Compound & Symmetry & Case & Method & Remark & Result \\
\hline
SiCl4 on clean anatase TiO2(001) & - & adsorbed without dissociation, 0.78/nm² & RPBE-D3//r²SCAN+rVV10 & not checked against measurements; the real surface's reconstruction is left out; at best metastable, as a reacted form is lower in r2SCAN+rVV10 & E_ad (negative values indicate attraction to the surface) -1.34 eV \\
Hf adatom on freestanding h-BN monolayer with one missing hexagonal ring (six atoms) & - & as adsorbed & r²SCAN+rVV10 & this method missed its lab check & d_⊥ from the sheet mid-plane 0.00 Å \\
Pca2₁ ZrO2 with 6.25% Mg on cation sites, compensated by vacancies on 3.12% of O sites & - & single-domain (111) epitaxial film at 0% in-plane biaxial strain, single Zr30Mg2O62 SQS, 1 ∥ long axis, 3 ∥ polarization defined relative to the fluorite phase & r²SCAN+rVV10 & not checked against measurements & d33,f along the film normal 2.78 pm/V \\
clean AlN(10-10) surface & - & etch step CH3F(g) → CH3 (on 1 N) + F (on 1 Al) (CH3F breaking its C-F bond), A_cell = 0.93 nm² & HSE06-D3(BJ)//r²SCAN+rVV10 & - & calculated HOMO–LUMO gap of the thin slab before the step, including surface states 3.89 eV; highest occupied level of the slab relative to the vacuum level before reaction -6.34 eV; E_LUMO (slab, before reaction, vs. vacuum) -2.45 eV; calculated thin-slab band gap including surface states at the transition state 2.40 eV; calculated band gap of the thin slab with adsorbed products, including surface states 3.78 eV \\
InGaZnO4 (IGZO) & P2/m, #10 & vacancy–nitrogen defect pair (v_Zn–N_O), Ga and Zn ordered in rows, charge -2, spin 1/2, on the O site with 2 Ga and 2 Zn at a mean 2.03 Å, about Cs symmetry, nucleus: Zn with 1 N at 1.95 Å and 4 O at 2.00 to 2.15 Å, 1.95 Å from the atom with the most spin & DD-PBE0 on HSE06 geometries & the isotropic part lacks core polarization & a_iso(⁶⁷Zn) -29.5 MHz; axial component (A∥ − A_iso)/2 of the ⁶⁷Zn hyperfine tensor -1.27 MHz \\
gaseous HiPr-fmd⁺ & - & doublet, cation of: N,N'-diisopropylformamidine & ωB97X-D3(BJ) & - & shortest distance between bonded carbon and hydrogen atoms 1.100 Å; longest C–H bond length 1.106 Å; shortest C–C bond length 1.534 Å; greatest internuclear distance between two C atoms bonded to each other 1.541 Å; shortest distance between bonded carbon and nitrogen atoms 1.317 Å; longest C–N bond length 1.473 Å \\
krypton–rhodium neutral-atom pair in isolation & - & most stable electronic state found, plus sign indicates excess positive charge on the Rh side & scalar-relativistic r²SCAN & - & dipole moment at a separation of 0.7 Å 0.23 D; dipole moment at a separation of 0.8 Å -1.03 D; dipole moment at a separation of 0.9 Å -0.73 D; dipole moment at a separation of 1 Å 0.12 D; dipole moment at a separation of 1.1 Å 0.79 D; dipole moment at a separation of 1.2 Å 0.68 D \\
GaCl3 on amorphous Al2O3 with 7.2 OH/nm² & - & adsorbed without dissociation, 0.90/nm² & RPBE-D3//r²SCAN+rVV10 & not checked against measurements; one small patch, and a learned potential made the glass; counts from the monomer, though the vapour can be largely dimers; the surface is metastable, as it has a lower form; a bond of the surface opens & E_ad (negative values indicate attraction to the surface) -1.78 eV \\
Pd2Si (palladium silicide) & P-62m, #189 & freestanding 0.65 nm (11-20) film, asymmetric slab of 10 atomic layers, Pd-terminated top surface cut 0.44 Å above the next Pd plane & r2SCAN & not checked against measurements & excess energy with respect to bulk at 0 K 0.453 eV atom⁻¹; excess energy per unit nominal surface area at 0 K 1.66 J m-2 \\
Co(0001) (clean surface) & - & surface Co atom (bonded to 9 Co, and to 3 C of the adsorbate; 0.3 Å above the adsorbate-free surface's top heavy atom) beside intact adsorbed hexafluorobutadiene, surface coverage 1.19 nm⁻² & r²SCAN on r²SCAN+rVV10 geometries & - & ground-state Bader charge of Co 0.10 e; q_Bader(Co) with the core hole (hole charge included) 0.02 e; ground-state local spin moment of Co 1.24 μ_B; local spin magnetic moment on Co in the core-hole state 0.19 μ_B \\
amorphous HfO2 with 6.7 OH/nm² & - & tetrakis(ethylmethylamido)hafnium adsorbed on a full inhibitor layer of trimethoxy(propyl)silane (bound by Si(nPr)(OMe)3 + H* → SiC5H13O2* + CH4O; 2.5 per nm²), 1.19 nm² supercell, gas pressure 10 Pa & transition-state theory on r²SCAN+rVV10 & not checked against measurements; one patch of a glass that a learned potential made; with estimated vibrations & base-10 logarithm of the equilibrium fractional coverage of the intact adsorbate at 250 °C, without reactions -10.3 \\
Gd,Si-codoped polar orthorhombic (Pca2_1) ZrO2 with Gd on 12.5% and Si on 6.25% of the cation sites and compensating vacancies on 3.12% of the O sites & - & fully relaxed, one Zr26Gd4Si2O62 special quasirandom structure (SQS), single-domain, x_1 along the long axis and x_3 along P, with P referenced to fluorite & LDA & not checked against measurements; the polar phase is strongly distorted & stiffness tensor element c44 58 GPa; stiffness tensor element c55 58 GPa; stiffness tensor element c66 79 GPa \\